Computed values

| compound | space group | case | theory | remark | result |
|---|---|---|---|---|---|
| Ba2Ir2AlIn7 | P2/m | - | PBEsol | - | volume 24 Å3/atom |
| Sc₂ZrPd(110) surface | P4/mmm | 11.6 Å thick layer | r²SCAN | - | E_vac − EF 3.5 eV |
| ordered Ga₀.₅Al₀.₅P | P2/m | neutral P vacancy (V_P) (next to 2 Al, 1 Ga and 1 P), 48-atom simulation cell, with respect to the elemental phases | PET-OMat-S (machine-learned potential) | - | energy of formation 2.6 eV |
| AgCd₂GaSe₄(100) surface | I4̄2m | 15.0 Å thick layer | HISS | - | ionization potential 6.8 eV |
| Pt₃CuAl₂(110) surface | P4/mmm | 8.0 Å thick layer | r2SCAN+SOC | - | electronic density of states near the Fermi level (within about 0.2 eV) 0.382 states/eV per atom |
| MoGe₂(0001) surface | P6₂22 | 9.0 Å thick layer | TM | doubtful: it includes the strain energy of another functional's geometry | E_surf 1.9 J m-2 |
| FrPbCO₃F(112̄0) surface | P6̄m2 | 13.5 Å thick layer | HSE06 | - | EA 1.6 eV |
| ordered Hf₀.₂₅Zr₀.₂₅Ti₀.₅N(112̄0) surface | R3̄m | 7.8 Å thick layer | r²SCAN | - | E_vac − EF 3.0 eV |
| Mg₂TiGa | P4/mmm | Ta on the Ti site (Ta_Ti), site fraction 1/8 | PET-OMat-S (machine-learned potential) | - | substitution energy 0.8 eV |
| Hf₄IrAuSi₄ | P4/m | - | rMS-RPBEl | - | volume 16 Å3/atom |
| ordered YPt₂In₀.₅Al₀.₅(101̄0) surface | P3̄m1 | 7.7 Å thick layer | PBEsol | doubtful | electronic density of states near the Fermi level (within about 0.2 eV) 0.486 states/eV per atom |
| Tl2PdBr4 | P4/mmm | neutral Pd vacancy, 28-atom cell | HSE06 | - | calculated gap between the highest occupied and lowest unoccupied levels 0.000 eV |